crystal  system  functional  remark  free-surface minus interface segregation energy per solute atom (Rice-Wang, negative = embrittling), with the most stable site on either fracture surface [eV]  Δ(2γ_int), solute at its most stable site on either fracture surface [J/m2]
Zr at the Σ13 (431) symmetric tilt grain boundary about [-111] in bcc Mo  1.01 nm² per solute atom  r2SCAN  only its sign was checked against measurements  -0.15  -0.02